First-principles data

Zr2Si2TeSe (space group P4mm, No. 99); r2SCAN meta-GGA; shear modulus 47.0 GPa; Young's modulus 109 GPa; Poisson ratio (ν) 0.15; theoretical density 5.85 g/cm^3; bulk modulus −V(∂P/∂V) 32.6 GPa; universal anisotropy 4.2
Zr2PuMg3N6 (space group C2/m, No. 12); r2SCAN meta-GGA; total magnetic moment per atom 0.3 μB per atom
Al2Au6Ge (space group C2/m, No. 12); r2SCAN meta-GGA; avg. Bader vol. (Au) 22.4 Å3; avg. Bader vol. (Al) 6.9 Å3; avg. Bader vol. (Ge) 15.1 Å3
TaPa2Na3N6 (space group C2/m, No. 12); r2SCAN meta-GGA; mean net atomic charge of Na from Bader analysis 0.85 e; mean net atomic charge of Pa from Bader analysis 2.51 e; mean net atomic charge of Ta from Bader analysis 2.55 e; mean net atomic charge of N from Bader analysis -1.69 e